Simulation summary

HSE06 on r²SCAN+rVV10 geometries gives Zr-site-substituted BaZrO3 in the perovskite structure (6 Sn per 8 f.u.) (one special quasirandom structure, stress-free) (remark: not checked against measurements) an energy relative to 0.25 perovskite BaZrO3 + 0.75 perovskite BaSnO3 of -48.3 meV per formula unit.